transition-state theory with Eckart tunneling on ωB97M-V//ωB97X-D3(BJ) gives the gas-phase reaction Hf(MeCp)2(CH3)2 + SiH(NH2)3 → HfH(MeCp)2(CH3) + Si(CH3)(NH2)3 (second reactant: a molecular model of a hydride on nitride; surface modeled: silicon nitride) (remark: not checked against measurements) a base-10 logarithm of the high-pressure-limit probability of reaction per collision at 100 °C of -19.1, a base-10 logarithm of the high-pressure-limit probability of reaction per collision at 200 °C of -16.9, a base-10 logarithm of the high-pressure-limit probability of reaction per collision at 300 °C of -15.4 and a base-10 logarithm of the high-pressure-limit probability of reaction per collision at 400 °C of -14.4.